DFT results

PET-OMAD-S+D3(BJ) (machine-learned potential) gives orthorhombic tantalum nickel sulfide Ta$_{2}$NiS$_{5}$ (Cmcm) ((010) biaxial strain, ε = +1%) an E(ε) − E(0) of 1.774 meV/atom and a direction-averaged in-plane stress σ$_{ip}$ (positive for tension) of 1.587 GPa.